Calculated properties

formula	space group	method	remark	net magnetic moment μ [μ_B/atom]
ScTiSb	I4/mmm	r²SCAN+rVV10	-	0.00
HfNbN	P4/nmm	PBEsol	-	0.00
Er5CuS4	C2/m	r²SCAN+rVV10	4f moments left out	0.00
KGe	I41/acd	r2SCAN	-	0.00
Ca(OH)I	P63mc	HSE06+D3	-	0.00
olivine-type Mn2SiS4	Pnma	r2SCAN	-	0.00
SrPt6As2	Pa-3	r2SCAN	-	0.00
Ca2MnSbO6	C2/m	r²SCAN+U	-	0.00
Sc2OI3	C2/m	r²SCAN+rVV10	-	0.00
Rh13Pt3	Amm2	PBEsol	-	0.00
Ga2AlAsSe3	Cm	r2SCAN	-	0.00
Na2MgZr(PO4)2(SO4)	Cc	r²SCAN+rVV10	-	0.00
Sc3GeC	Pm-3m	r²SCAN+rVV10	-	0.00
Zr2RhAl3	R-3m	r2SCAN	-	0.23
Zn3WN4	Pmn21	r²SCAN+D4	-	0.00
FeNi15Zn4	P4/mmm	r2SCAN	-	0.54
Fe5B2	C2/c	r²SCAN+rVV10	-	1.65
CuAu2SbTe4	I-42m	r²SCAN+rVV10	-	0.00
CaC2	I4/mmm	r2SCAN	-	0.00
rhombohedral BaCeO3	R-3c	r²SCAN+rVV10	-	0.00
CaSc2O4	Fd-3m	r2SCAN	-	0.00
Ba3Pt7B2	R-3m	r2SCAN	-	0.00
BiTeS	C2/m	r²SCAN+rVV10	-	0.00
huntite-type YGa3(BO3)4	R32	r²SCAN+rVV10	-	0.00